Simulation summary

| Compound | Space group | System | Theory | Remark | Transverse orbital magnetoresistance Δρ/ρ (averaged over three axes, with field times mean free path at 100 T nm) [%] | Transverse orbital magnetoresistance Δρ/ρ (averaged over three axes, with field times mean free path at 1000 T nm) [%] | Longitudinal orbital magnetoresistance Δρ/ρ (averaged over three axes, with field times mean free path at 100 T nm) [%] | Longitudinal orbital magnetoresistance Δρ/ρ (averaged over three axes, with field times mean free path at 1000 T nm) [%] |
|---|---|---|---|---|---|---|---|---|
| orthorhombic La$_3$Sn$_5$ | Cmcm | r2SCAN structure, axes b < a < c | PBEsol + Boltzmann transport with a constant mean free path | not checked against measurements | 5.2 | 93 | 3.0 | 42 |